formula	symmetry	case	theory	PBEsol energy relative to the mixture of competing phases [meV per atom]
pseudobrookite Fe$_{2}$TiO$_{5}$	-	compare: mixture	PBEsol against the same mixture	66
MgBe$_{2}$H$_{6}$	Ibam, No. 72	compare: mixture	PBEsol against the same mixture	26
YPtIn	P-62m, No. 189	compare: mixture	PBEsol against the same mixture	-73
Na$_{2}$LiScO$_{2}$(N$_{3}$)$_{2}$	C2/m, No. 12	compare: mixture	PBEsol against the same mixture	48